Calculated properties

[HSE] KCd2Zn2As3 (R-3m), (11-20) surface, 4.2 Å film: electron affinity χ = 2.6 eV
[MS-B86bl] titanium aluminide (TiAl) (I41/amd, No. 141), (001) slab, 10.9 Å film (remark: doubtful: it includes the strain energy of another functional's geometry): surface energy = 1.7 J/m^2